DFT results

According to r²SCAN, Pt2BiSb (P-6m2, hexagonal) has a magnetic moment per atom of 0.0 μB per atom. According to r²SCAN+rVV10, LiSr2GeN2 (P21/m, monoclinic) has a magnetic moment per atom of 0.0 μB per atom. At the optB86b-vdW level, NbMoO5Cl (Pm, monoclinic) shows a magnetic moment per atom of 0.0 μB per atom. According to r²SCAN+D3, SrHCl (P4/nmm, tetragonal) has a magnetic moment per atom of 0.0 μB per atom. According to r²SCAN+rVV10, Li4H3(OH) (R3m, rhombohedral) has a magnetic moment per atom of 0.0 μB per atom. In the lab, FeSi (phase not stated) shows a saturation moment per atom of 0.1 μB (5 K, disordered alloy, per Fe atom, magnetisation measurements). At the r²SCAN level, FeSi (Pm-3m) shows a magnetic moment per atom of 0.0 μB per atom. At the PBE level, Ra4AuHg2Tl (P4/mmm, tetragonal) shows a magnetic moment per atom of 0.0 μB per atom. According to PBE, Mg2Rh2AgCd (P-3m1, trigonal) has a magnetic moment per atom of 0.0 μB per atom. At the r²SCAN level, CuZnGe (F-43m, cubic) shows a magnetic moment per atom of 0.0 μB per atom. At the PBEsol level, InMoS2 (P-6m2, hexagonal) shows a magnetic moment per atom of 0.0 μB per atom. According to r²SCAN, ScIrH3 (Cmcm, orthorhombic) has a magnetic moment per atom of 0.0 μB per atom. At the optB86b-vdW level, Lu2SnI2 (P-3m1, trigonal) shows a magnetic moment per atom of 0.0 μB per atom. At the r²SCAN level, ScBe2B2C (I4/mmm, tetragonal) shows a magnetic moment per atom of 0.0 μB per atom. According to HSE06, Na2CO3 (C2/m, monoclinic) has a magnetic moment per atom of 0.0 μB per atom. According to r²SCAN+D4, AsSBr (Ama2, orthorhombic) has a magnetic moment per atom of 0.0 μB per atom. According to r²SCAN+rVV10, KTiIO6 (P312, trigonal) has a magnetic moment per atom of 0.0 μB per atom. According to r²SCAN, Ac2Hg2TlGa5 (P-4m2, tetragonal) has a magnetic moment per atom of 0.0 μB per atom. According to r²SCAN, Ca3C3Cl2 (Cmcm, orthorhombic) has a magnetic moment per atom of 0.0 μB per atom. At the r²SCAN level, Tl5Cu9Te10 (I-4) shows a magnetic moment per atom of 0.0 μB per atom. According to r²SCAN+rVV10, RbInBr2 (Amm2, orthorhombic) has a magnetic moment per atom of 0.0 μB per atom. According to r²SCAN+rVV10, RbCl2F (P4/mmm, tetragonal) has a magnetic moment per atom of 0.0 μB per atom. At the r²SCAN level, SrPd2P2 (P4/mmm, tetragonal) shows a magnetic moment per atom of 0.0 μB per atom. According to r²SCAN, RbOsReO8 (I-4, tetragonal) has a magnetic moment per atom of 0.0 μB per atom. According to optB86b-vdW, AlOI (Pca21, orthorhombic) has a magnetic moment per atom of 0.0 μB per atom.